DFT results

## beta-Si₃N₄, substitutional Be on the Si site, 1 in every 18 substituted
r2SCAN-L results
remark: doubtful: the moment doesn't fit the electron count, so bands are partly filled on this k-mesh
total magnetic moment per cell: 1.77 μB
maximum atom-resolved spin moment: 0.455 μB

## MgNbCo2 [Fm-3m], (110) surface, 8.4 Å film
HISS results
remark: doubtful: it includes the strain energy of another functional's geometry
surface energy: 1.80 J/m²

## GdCu, (110) film, about 12 Å thick
PBEsol results
lattice constant a: 3.445 Å
lattice constant b: 4.873 Å
mean nearest-neighbour distance: 2.869 Å
thickness between the outermost atoms: 9.868 Å

## Zr₄N, (110)-oriented film, approx. thickness 11 Å, Hf instead of the outermost Zr
r2SCAN results
average DOS within approximately ±0.2 eV of the Fermi level: 0.894 states/eV per atom

## KCNSe [P21/c], (010) surface, 11.2 Å film
r2SCAN+D3(BJ)-ATM results
VBM depth below vacuum: 5.68 eV

## Au₃InGaSn [P2₁/m], neutral missing Au atom (next to 3 Au, 3 Ga, 3 In and 1 Sn), cell size N_atoms = 24
HSEsol results
average DOS within approximately ±0.4 eV of the Fermi level: 0.307 states/eV per atom

## RhSn₂ (111) [Fm3̄m], 10.9 Å thick layer
r2SCAN results
surface energy: 0.80 J/m²

## BiSb5Se6Te3 [P1], neutral Sb vacancy (site 1 of 5), 30-atom cell, from the pure elements
r2SCAN+D3(BJ) results
defect formation energy: 1.70 eV

## KLiCu₂Cl₄ (100) [I222], 12.7 Å thick layer
HSE06 results
E_vac − E_CBM: 2.47 eV

## URe₃O₁₂ [Im3̄m]
HSE06 results
calculated band gap: 0.00 eV

## Sc₆Zr₂O (100) [C2/m], 11.6 Å thick layer
r2SCAN results
vacuum work function: 3.37 eV

## Mn2FeInN [P4/mmm]
TM results
average DOS within approximately ±0.4 eV of the Fermi level: 0.728 states/eV per atom
spin polarisation near the Fermi level: -57.15 %
maximum atom-resolved spin moment: 3.103 μB

## HfTi4C5 [I4/m], (110) surface, 9.8 Å film
r2SCAN+D3(BJ)+SOC results
remark: doubtful: it includes the strain energy of another functional's geometry
surface energy: 3.12 J/m²

## SnTe5 [P2/m]
r2SCAN results
average DOS within approximately ±0.2 eV of the Fermi level: 0.390 states/eV per atom

## rhombohedral graphite (C) [R3̄m]
PBE0-1/3 results
calculated gap between the highest occupied and lowest unoccupied levels: 0.095 eV

## MnAsSe (001) [P2₁/c], 8.0 Å thick layer
HSE06 results
calculated band gap: 0.00 eV

## La₂Ni (110) [C2/m], 3.5 Å thick layer
BLYP results
average DOS within approximately ±0.2 eV of the Fermi level: 1.286 states/eV per atom

## Zr2Ti2Zn2GaSi [C222]
PBEsol results
average DOS within approximately ±0.4 eV of the Fermi level: 0.720 states/eV per atom
alloy formation enthalpy from the I4̄m2 parent compounds ZrTiZnGa and ZrTiZnSi: -4.180 meV/atom

## Cs₂NbBr₂I₄ [I4/mmm], neutral interstitial Br, cell size N_atoms = 36
HSE03 results
average DOS within approximately ±0.4 eV of the Fermi level: 0.396 states/eV per atom

## RuAl₂ [I4/mmm], substitutional Hg on the Al site, 1 in every 18 substituted
r2SCAN+rVV10 results
calculated gap between the highest occupied and lowest unoccupied levels: 0.000 eV

## Sr₂Cu₂SSeF₂ [P4mm], substitutional Zn on the Cu site, 1 in every 8 substituted
HSE06 results
remark: doubtful: it includes the strain energy of another functional's geometry
substitution energy: 1.62 eV

## Y2SSe2 [R3m]
r2SCAN+rVV10 results
calculated band gap: 2.37 eV

## LaInZnSe₃ [P2₁/m]
HSE06 results
harmonic average of the effective mass of holes over crystal directions: 0.388 m₀
Hill shear modulus: 13.78 GPa
Young's modulus (Voigt–Reuss–Hill average): 33.65 GPa
νH: 0.221
polycrystalline longitudinal elastic wave velocity vl: 2.788 km s⁻¹
polycrystalline transverse sound velocity: 1.669 km s⁻¹

## Ba3MoO6 [R-3], S substituting for O (site 1 of 2), 1 in 24
HSE06 results
calculated largest gap near EF: 3.270 eV
calculated gap between the highest occupied and lowest unoccupied levels: 3.270 eV